First-principles data

PBEsol on r2SCAN geometries gives Cl on O's site (1.9 Å into the amorphous HfO2 from the electrode's outer plane; nearest its centre are Cl at 0.0 Å, Al at 2.2 Å and Hf at 2.6 Å) in a stack of amorphous HfO2 layer between (001)-oriented Ti3AlC electrodes (remark: atoms' shifts narrowly missed their lab check; one small model of the interface; the stack's own moments are left out) an initial-state Hf 4f binding energy shift due to the defect, for a single atom 3.5 Å from the defect centre of 0.16 eV, a defect-induced Ti 2p core-level binding energy shift (initial-state approximation, single atom at 3.6 Å from the defect centre, lower-valued of 2 groups there) of -0.14 eV and a defect-induced ΔE_B(Ti 2p) (initial state, one atom 3.6 Å from the defect center, higher of 2 distinct values there) of 0.03 eV.